First-principles data

Compound, Space group, Theory, Remark, Result
orthorhombic zinc orthotellurate, No. 33, r2SCAN meta-GGA, -, net moment 0.00 μB/atom
hexagonal TiZr₂O₆, No. 189, r2SCAN meta-GGA, -, density 6.42 g/cm³; energy above competing phases 209 meV/atom; cohesive energy 7.07 eV/atom
hexagonal Ni₂Ca, No. 191, r2SCAN meta-GGA, -, bulk modulus 81 GPa
BeAlAsTe, R3m, AFQMC on cohesion (with the RPA's size correction), -, cohesive energy by AFQMC 3.69 eV per atom; share of the cohesive energy that comes from correlation 38 %
MoSbO5, R-3m, r2SCAN+rVV10, the magnetic order is undecided, largest atomic moment 0.41 μB; magnetisation 0.00 T; size of the spin polarisation at Fermi level 0.00 %
Au2RuO5, Imma, r2SCAN+rVV10, -, net moment 0.00 μB/atom
rhombohedral Ti₅Sc₃N₈, No. 166, anisotropic Eliashberg theory in r2SCAN, -, superconducting temperature by anisotropic Eliashberg theory in r2SCAN 4.4 K
Ag4TaSb3O12, R3m, r2SCAN meta-GGA, -, density 7.06 g/cm³; energy above competing phases 8 meV/atom; cohesive energy 4.47 eV/atom
orthorhombic Ti₇LaO₁₂, No. 29, r2SCAN+U, -, net moment 0.35 μB/atom
monoclinic IrGd₂O₅, No. 14, r2SCAN meta-GGA, -, volume 12.2 Å³/atom
monoclinic Y₇B, No. 12, r2SCAN meta-GGA, -, volume 29.9 Å³/atom
AlO(NO3), Pca21, r2SCAN+rVV10, -, calculated band gap 4.46 eV